Within PBEsol, the band of the rock of CH3 bonded to C (mixed with the N-C stretch of CH2 bonded to C and N; the 2nd highest in wavenumber of 3 such; 3 modes per cell) at the reacting site after the step O-H* + Hf(NEtMe)4 → O-Hf(NEtMe)3* + HNEtMe on OH/H-terminated Si(100)-(2×1) (one of each per dimer, all OH on the same side of the dimer row) (cell covering 1.2 square nanometres) (remark: not checked against measurements; the product may have lower forms) is found to have an infrared intensity (per cell, field normal to the surface) of 30 km/mol.

The band of the torsion of CH3 bonded to N (mixed with the rock of CH3 bonded to N; one mode per cell) at the reacting site before the step O-H* + O-Hf(C5H5)(NMe2)2* → (O)2Hf(C5H5)(NMe2)* + HNMe2 (earlier: HfCp(NMe2)3 binds at O-H and loses NMe2 as HNMe2) on amorphous SiO2 with 4.1 OH per nm² (1.5 nm² cell) was studied in PBEsol (remark: not checked against measurements; one small patch, and a learned potential made the glass; rough, from few k-points), where its infrared intensity (per cell, summed over both in-plane directions) equals 1.8 km/mol.

Within rev-vdW-DF2, the band of the bend of NH bonded to two Si (mixed with the wag of NH2 bonded to Si; the lower in wavenumber of 2 such; one mode per cell) at the reacting site after the step N-H* + MoCl5 → N-MoCl4* + HCl on β-Si3N4(0001) with 6.0 NH2 and 6.0 NH per nm² (1.5 nm² cell) (remark: not checked against measurements; the product may have lower forms; less sure, as it couples to atoms that were held) is found to have an infrared intensity (per cell, field normal to the surface) of 1.5 km/mol.